Computed values

## tetragonal TiCoAl [I4mm], ε_[001] = -1.5%, uniaxial
AM05 results
resistivity times mean free path, ρλ (in the basal plane): 11.13 10⁻¹⁶ Ω m²
resistivity times mean free path, ρλ (along c): 13.06 10⁻¹⁶ Ω m²
energy relative to the unstrained cell: 1.163 meV/atom
uniaxial stress, positive in tension: -1.480 GPa